{"formula": "individual Mn adatom at the Ir(111) B-step with triangular microfacets", "xc": "transition-state theory on PBEsol with r²SCAN+rVV10's prefactor", "remark": "the same calculation in r2SCAN+rVV10 missed its lab check on barriers", "step-down hop rate per path at 25 °C [s⁻¹]": 95000, "step-down hop rate per path at 100 °C [s⁻¹]": 2.9e+06, "step-down hop rate per path at 250 °C [s⁻¹]": 1.5e+08, "step-down hop rate per path at 400 °C [s⁻¹]": 1.3e+09}
{"formula": "a single Ti adatom at a close-packed step of Ta(110)", "xc": "transition-state theory on PBEsol", "remark": "the same calculation in r2SCAN+rVV10 missed its lab check on barriers; functionals disagree on its spin", "step-down hop rate per path at 25 °C [s⁻¹]": 8.7e-13, "step-down hop rate per path at 100 °C [s⁻¹]": 7.6e-08, "step-down hop rate per path at 250 °C [s⁻¹]": 0.032, "step-down hop rate per path at 400 °C [s⁻¹]": 43}
{"formula": "individual Bi adatom at the Pt(111) B-step with triangular microfacets", "xc": "transition-state theory on r²SCAN+rVV10 with PBEsol's prefactor", "remark": "this method missed its lab check on barriers; the slab's magnetism may be an artefact", "step-down hop rate per path at 25 °C [s⁻¹]": 150, "step-down hop rate per path at 100 °C [s⁻¹]": 15000, "step-down hop rate per path at 250 °C [s⁻¹]": 3e+06, "step-down hop rate per path at 400 °C [s⁻¹]": 5.5e+07}
{"formula": "individual Mo adatom at the Mg(0001) B-step with triangular microfacets", "xc": "transition-state theory on RPBE with r²SCAN+rVV10's prefactor", "remark": "the same calculation in r2SCAN+rVV10 missed its lab check on barriers; the adatom is metastable, as it's lower once it enters or rearranges the surface; functionals disagree on its spin", "step-down hop rate per path at 25 °C [s⁻¹]": 100000, "step-down hop rate per path at 100 °C [s⁻¹]": 2.9e+06, "step-down hop rate per path at 250 °C [s⁻¹]": 1.3e+08, "step-down hop rate per path at 400 °C [s⁻¹]": 1.1e+09}
{"formula": "a single Mg adatom at a B step (with a triangular microfacet) of Pd(111)", "xc": "transition-state theory on PBEsol", "remark": "the same calculation in r2SCAN+rVV10 missed its lab check on barriers; the program warned about an electronic state", "step-down hop rate per path at 25 °C [s⁻¹]": 38, "step-down hop rate per path at 100 °C [s⁻¹]": 5900, "step-down hop rate per path at 250 °C [s⁻¹]": 1.9e+06, "step-down hop rate per path at 400 °C [s⁻¹]": 4.7e+07}
{"formula": "a single Pt adatom at an A step (with a square microfacet) of Ru(0001)", "xc": "transition-state theory on RPBE with PBEsol's prefactor", "remark": "the same calculation in r2SCAN+rVV10 missed its lab check on barriers", "step-down hop rate per path at 25 °C [s⁻¹]": 1100, "step-down hop rate per path at 100 °C [s⁻¹]": 80000, "step-down hop rate per path at 250 °C [s⁻¹]": 1e+07, "step-down hop rate per path at 400 °C [s⁻¹]": 1.5e+08}
{"formula": "single adatom of Ag at a step of type A (square microfacet) on Al(111)", "xc": "transition-state theory on RPBE with r²SCAN+rVV10's prefactor", "remark": "the same calculation in r2SCAN+rVV10 missed its lab check on barriers; only a scale, as the barrier is under 3 kT", "step-down hop rate per path at 100 °C [s⁻¹]": 1.2e+11, "step-down hop rate per path at 250 °C [s⁻¹]": 2.6e+11, "step-down hop rate per path at 400 °C [s⁻¹]": 3.8e+11}
{"formula": "single adatom of Pt at a step of type A (square microfacet) on Cu(111)", "xc": "transition-state theory on RPBE with r²SCAN+rVV10's prefactor", "remark": "the same calculation in r2SCAN+rVV10 missed its lab check on barriers; the adatom is metastable, as it's lower once it enters or rearranges the surface", "step-down hop rate per path at 25 °C [s⁻¹]": 0.00071, "step-down hop rate per path at 100 °C [s⁻¹]": 0.87, "step-down hop rate per path at 250 °C [s⁻¹]": 2800, "step-down hop rate per path at 400 °C [s⁻¹]": 250000}